Calculated properties

clean Pd(111), surface Pd atom (bonded to 9 Pd, and to N of the adsorbate; 0.2 Å above the adsorbate-free surface's top heavy atom; one of 2 alike) beside the adsorbed product of the step Ti(NMe2)4 → Ti(NMe2)3* + NMe2*, coverage 0.95 × 10¹⁴ cm⁻² by r²SCAN ΔSCF on r²SCAN+rVV10 geometries (remark: its lab check passed, but had no case like this; the product may have lower forms) → Pd 3d5/2 core-level binding energy (CLBE, Fermi-level reference, aligned to one measured peak) 335.26 eV, palladium 3d5/2 core-electron binding energy shift (ΔCEBE) from the same level in the substrate 0.17 eV, initial-state component of the Pd 3d5/2 binding energy shift with respect to the substrate line 0.13 eV, Pd 3d5/2 core-level shift from the substrate line (final-state part only) 0.04 eV